crystal; theory; remark; result
SrHfO3/KNbO3 heterojunction, pseudomorphic on SrHfO3(001); a dielectric-dependent hybrid + spin-orbit coupling; -; "valence-band offset (SrHfO3 minus KNbO3) -0.729 eV; calculated bandgap of SrHfO3 6.437 eV; calculated bandgap of KNbO3 2.716 eV"
orthorhombic Ir3Si4(100)/hexagonal InN(10-10); r²SCAN+rVV10 with HSE06 band edges; this method failed a lab check: a barrier's change between two metals on one substrate; "n-type SBH -0.78 eV; p-type SBH 1.46 eV"